Calculated properties

| Formula | Symmetry | System | Method | Remark | Result |
|---|---|---|---|---|---|
| Mg4La3 | I4/mmm | - | DFT-r2SCAN | - | DOS within ~0.4 eV of E_F 0.941 states/eV per atom |
| yuanjiangite (AuSn) | - | Pd_Sn, dopant: Pd, 25% | PBEsol+SOC | - | DOS within ~0.4 eV of E_F 0.482 states/eV per atom |
| TlCdAsBr6 (11-20) surface | No. 149 | t_film = 10.4 Å | DFT-r2SCAN | - | valence band maximum below the vacuum level 6.86 eV |
| Y3Zn2Al7 | R-3m | neutral Y vacancy (20-fold site), 48-atom cell | DFT-PBEsol | - | DOS within ~0.4 eV of E_F 0.333 states/eV per atom |
| LaRuSbO6 | No. 149 | Bi_Ru, 1-in-6 replacement | DFT-r2SCAN | - | energy of substitution 0.62 eV |
| NbCu2 | - | thin (110)-oriented layer, slab thickness ca. 10 Å, Miller indices {100} in the underlying cubic lattice, Co substitution at the outermost Cu positions | DFT-HSE06 | - | calculated electronic band gap 0.00 eV |
| HfZr5N6 | No. 187 | Pb_Zr (site 1 of 3), 1-in-20 replacement | SG4 | doubtful: it includes the strain energy of another functional's geometry | energy of substitution 7.09 eV |
| rhombohedral EuOF | - | - | BEEF-vdW | - | calculated electronic band gap 0.00 eV |
| Ca6Mg3Cu10Au2Ga9 | No. 21 | near configuration | DFT-r2SCAN | - | DOS within ~0.4 eV of E_F 0.439 states/eV per atom; energy of the pair relative to the two isolated defects 0.006 eV |
| Ti4CuZn (110) surface | No. 123 | t_film = 6.2 Å | MACE-MPA-0 (machine-learned potential) | - | specific surface energy 1.66 J m-2 |
| VW | - | thin (100)-oriented layer, ~8 Å thick, outermost V replaced by Zr | DFT-r2SCAN | - | WF 3.81 eV |
| Cu4Al3 (11-20) surface | No. 160 | t_film = 4.1 Å | DFT-HSE06 | - | WF 4.36 eV |
| Mo6CoPt | P4/mmm | neutral Co vacancy, 32-atom cell | DFT-r2SCAN | - | DOS within ~0.4 eV of E_F 0.838 states/eV per atom; spin polarization near the Fermi level -9.21 %; total magnetization of the cell 4.955 μB; maximum spin magnetic moment on a single atom 1.627 μB |
| SrRhO4 | No. 15 | - | MACE-MPA-0 (machine-learned potential) | - | Voigt–Reuss–Hill shear modulus 19.39 GPa; E_VRH 52.84 GPa; max. Γ phonon freq. (computed cell) 616.2 cm-1; Poisson's ratio ν_H in the Hill approximation 0.362; polycrystalline longitudinal elastic wave velocity v_l 4.430 km/s; v_t (polycrystal) 2.058 km/s |
| Ba2UMnO6 | No. 225 | W_U, 1-in-4 replacement | DFT-HSE06 | doubtful | calculated largest energy gap near the Fermi level 1.440 eV |
| GdPdSb2 | No. 129 | - | DFT-PBEsol | - | total magnetic moment per atom 1.73 μ_B/atom |
| Ta2RuCo5 | No. 65 | Nb_Ta, 1-in-8 replacement | HISS | - | DOS within ~0.4 eV of E_F 0.242 states/eV per atom |
| Sc3Pd2Zn (110) surface | No. 123 | t_film = 7.0 Å | DFT-r2SCAN | - | specific surface energy 1.36 J m-2 |
| MnFe2Co | P-6m2 | - | DFT-PBEsol | without LO-TO splitting | highest Γ-point phonon frequency 317 cm-1 |
| Nb5Ga3 | - | thin (101)-oriented layer, ~11 Å thick, outermost Nb replaced by Ta | HISS | - | calculated electronic band gap 0.00 eV |
| TiNi2CuAl2 | No. 38 | - | DFT-HSE06 | - | calculated electronic band gap 0.00 eV |
| KRhTe2 (10-10) surface | No. 164 | t_film = 14.1 Å | DFT-HSE06 | doubtful: it includes the strain energy of another functional's geometry | specific surface energy 0.40 J m-2 |
| AlSiCN | No. 156 | - | SCAN+rVV10 | - | V/N 10.3 Å^3/atom |
| KLi2As (100) surface | No. 59 | t_film = 8.9 Å | DFT (LDA) | - | calculated lowest direct band-gap energy E_dir 1.203 eV |
| Cs2TlAs (010) surface | No. 11 | t_film = 9.9 Å | DFT-PBEsol | - | CBM depth below vacuum 1.92 eV |
| Ti7GaN2 | No. 225 | H_N, 1-in-8 replacement | HSE12 | doubtful: the average over energy may be far from the value at the Fermi level itself, and can even change the other way | DOS within ~0.4 eV of E_F 0.533 states/eV per atom |
| Hf2TaAlC3 | No. 160 | neutral V_Hf (site 2 of 2), 28-atom supercell, elemental reference states | MS-PBEl | doubtful: it includes the strain energy of another functional's geometry | E_f 7.48 eV |
| LaYO3 (10-11) surface | No. 191 | t_film = 4.0 Å | DFT-r2SCAN | - | specific surface energy 0.70 J m-2 |
| Y2Pd3ZnSi4 | P-4m2 | Ag substituting for Pd (4-fold site), 1 in 12 | DFT-PBEsol | - | energy of substitution 1.38 eV |
| Mo | - | Na_Mo, 1-in-32 replacement | DFT-r2SCAN | doubtful | energy of substitution 3.17 eV |
| TlGaO2 | Ima2 | - | DFT-r2SCAN | - | average electron effective mass 0.50 m_0 |
| Sr3In2As4 | No. 12 | - | SevenNet-l3i5 (machine-learned potential) | - | V/N 31.8 Å^3/atom |